Calculated properties

| formula | symmetry | case | theory | remark | result |
|---|---|---|---|---|---|
| amorphous In-Ga-Zn oxide (In:Ga:Zn = 5:1:6) | - | O atom (bonded to 4 In at 2.13 to 2.29 Å), defect-free, quenched sample 4 | r²SCAN with semicore states | such values missed their lab check; a learned potential made the glass | nuclear quadrupole coupling constant C_Q of ¹⁷O 3.65 MHz |
| monoclinic hafnium(IV) oxide | P2_1/c, no. 14 | complex of a vacant O site and a substitutional La impurity at the Hf site, 3-fold Hf-coordinated O site, mean distance 2.08 Å, total magnetic moment 0 μB for q = +1 and 1 μB for q = 0 | HSE06 + one-dimensional multiphonon theory | from an extrapolated curve; near or past the s-wave limit, so it only shows fast capture; such values missed their lab check badly, and real capture can be far faster | direct multiphonon electron capture cross-section at room temperature, charge state +1 2e-14 cm²; direct multiphonon electron capture cross-section at 150 K, charge state +1 2.6e-14 cm²; direct multiphonon electron capture cross-section at 450 K, charge state +1 1.7e-14 cm²; nonradiative electron capture coefficient at room temperature, direct multiphonon emission, for a center initially in charge state +1 1.9e-07 cm³/s; activation energy of the electron capture cross-section near 300 K, charge state +1 -0.01 eV |
| W(001)/o-Hf0.5Zr0.5O2/W(001) capacitor | - | Hf atom (bonded to 4 O at 2.03 to 2.15 Å and 2 W at 3.18 to 3.39 Å; 2.2 Å into the orthorhombic Hf0.5Zr0.5O2 from the electrode's outer plane that the polarization points towards) in a stack | r²SCAN ΔSCF | atoms' shifts narrowly missed their lab check; one small model of the interface; the oxide's binding energies are probably too high | ΔE_B(Hf 4f) relative to HfF4 vapor (solid referred to the Fermi level, vapor to the vacuum level) -9.35 eV |
| substitutional W at the Rh site 4.3 Å below the Al/Rh-terminated RhAl(110) surface | - | - | rev-vdW-DF2 | - | W z-coordinate relative to the top atoms of the clean slab (positive towards vacuum) -4.29 Å; Δr(W) relative to the lattice site 0.05 Å; W–Al nearest-neighbour distance 2.61 Å; W–Rh nearest-neighbour distance 2.99 Å; Bader charge of the tungsten atom -1.88 e; largest shift in a host atom's position 0.06 Å |
| amorphous indium zinc oxide with an atomic In:Zn ratio of 1:1 | - | O atom (neighbours Zn at 1.89 Å (which has 4 O), Zn at 1.98 Å (4 O), In at 2.04 Å (6 O), In at 2.15 Å (6 O)), pristine structure from quench run 4, 1 eV line broadening, absolute energy scale set by the measured peak of ZnO | r²SCAN with half a core hole | not checked against measurements; a learned potential made the glass | O K-edge XANES peak height (absolute cross section, peak 1 of 2) 0.92 Mb; σ_peak (O K-edge, 2nd of 2 peaks) 1.14 Mb |
| InP | F-43m | in biaxial tension in (100), equal strains in the plane, free along its normal | r2SCAN | - | effective elastic constant of the slowest sound wave at a biaxial strain of 20% 5.3 GPa |
| a-Al2O3 (7.2 OH/nm²) | - | reaction O-H* + MoCl5 → O-MoCl4* + HCl at a full inhibitor layer of pivalic acid (bound by tBuCOOH + OH* → C5H9O2* + H2O; 3.6 per nm²), less one molecule per cell,, 1.11 nm² surface unit cell, gas-phase pressure of 10 Pa | transition-state theory on rev-vdW-DF2//r²SCAN+rVV10 | not checked against measurements; from a constrained structure, not a true saddle; one patch of a glass that a learned potential made; the slab has a lower form; the true top may be higher; with estimated vibrations | common logarithm of the forward reaction rate coefficient (per second, from the adsorbed state) at 400 °C 2.2 |
| CaF2-type cobalt disilicide | - | complex of a vacant Co site and a substitutional Nb impurity at the Co site, in the most stable geometry along its diffusion pathway | PBEsol | a rival form or path lies close; not checked against measurements | V_rel 8.7 Å3 |
| Cl at the coincidence interface of Ru(0001) with β-Si3N4(0001) | - | A = 1.58 nm² per solute, coincidence lattice of 25:3 surface meshes, azimuthal rotation 30°, Si3N4 strained by 2.6% and 2.6% | RPBE | not checked against measurements; an idealized interface, with no sites tried inside the Si3N4 | impurity segregation energy from substitutional solution in bulk ruthenium, energetically most favourable site (negative if bound) -2.67 eV |
| near-interface O vacancy in Al2O3/Al0.25Ga0.75N(0001) | - | 0.8 Å into the amorphous Al2O3 from interface 1, the Ga face, (0001), of Al0.25Ga0.75N against Al2O3, total charge 0, reaction: the O vacancy + H2 → 2 H on its cations | RPBE | one path at one site in one model; an end point may not be fully relaxed; more than one step, with one saddle converged; not checked against measurements | energy at the top of the minimum-energy path relative to the unreacted neutral site and isolated H2 2.03 eV |
| (21-30)-plane 180° domain wall of wz-GaN | - | at -4% biaxial strain transverse to the polar axis, IDB* domain wall, kink-to-kink distance 2½ cells, step carried by the kinks already present | LDA on r²SCAN+rVV10 geometries | not checked against measurements | domain wall energy 499.6 mJ/m²; E_a for one-step motion of the whole domain wall, per unit area 306.0 mJ/m² |
| hexagonal pentatitanium trisilicide | P6_3/mcm, no. 193 | Ti-on-Si antisite defect | RPBE + dilute-defect thermodynamics | not checked against measurements | effective defect formation energy in the stoichiometric compound at low temperature 1.46 eV |